Calculated properties

Formula, Space group, System, Method, Result
LaSbO4 (lanthanum orthoantimonate), "P2_1/c, No. 14", -, HSE, calculated lowest direct bandgap 4.31 eV
Na2CdF4, Pbam, -, HSE, calculated lowest direct bandgap 6.21 eV; calculated Eg (with SOC) 6.11 eV
Y2Ni2In, Cmmm, "(010) surface, no spin", GGA-PBEsol, surface energy σ 1.29 J m⁻²
(11-1) Pb2Te3 surface, "C2/c, No. 15", -, r2SCAN+rVV10, surface energy σ 0.31 J m⁻²
Pt3In2Bi, "Cmcm, No. 63", -, r2SCAN+rVV10, average volume per atom 20.8 Å3/atom
Hf4CO, "P2_1/c, No. 14", H interstitial defect, GGA-PBEsol, interstitial hydrogen binding energy 0.73 eV; ΔV_rel(H_i) -0.4 Å3; change in total magnetization of the cell upon insertion of one H atom 0.00 μ_B
Zr3Sn4Sb2, "C2, No. 5", -, r²SCAN, calculated density 8.04 g/cc; E_compound − E_competing phases 20 meV atom⁻¹; E_coh 4.40 eV/atom; electronic density of states at the Fermi level N(EF) 0.33 per eV per atom
(10-10) Ta4SiC2 surface, "P6_3/mmc, No. 194", -, r²SCAN, vacuum work function 4.10 eV
BaAu2SnS4, "C222_1, No. 20", -, r2SCAN+rVV10, calculated lowest direct bandgap 1.32 eV
MnZn8, I4/mmm, -, r²SCAN, average volume per atom 14.1 Å3/atom
TbPd5Sn, P4/mmm, -, r²SCAN, enthalpy of formation -0.74 eV/atom
Sr3WO6, R-3, (21-34) surface, r²SCAN, ionisation energy 3.93 eV
MgZnTeSe, "P3m1, No. 156", -, HSE, calculated lowest direct bandgap 2.60 eV; calculated Eg (with SOC) 2.30 eV
GeSb4Se4, "P-3m1, No. 164", -, r2SCAN+D4, average volume per atom 27.5 Å3/atom
Fe3AlSi2, "P4/mmm, No. 123", Li interstitial defect, r²SCAN, interstitial lithium binding energy -3.94 eV; intercalation voltage for one added Li atom -3.94 V; ΔV_rel(Li_i) 22.6 Å3; change in total magnetization of the cell upon insertion of one Li atom 5.45 μ_B
BaGdO2, "R-3m, No. 166", -, r²SCAN, calculated density 7.81 g/cc; E_compound − E_competing phases 90 meV atom⁻¹; E_coh 5.89 eV/atom; electronic density of states at the Fermi level N(EF) 0.30 per eV per atom